{"formula": "InGaZnO4 in the amorphous phase", "case": "Ga atom (bonded to 5 O at 1.82 to 2.11 Å), defect-free, quenched sample 5", "xc": "LAK on r2SCAN geometries", "remark": "such values missed their lab check; a learned potential made the glass", "⁷¹Ga QCC (C_Q) [MHz]": -18.2}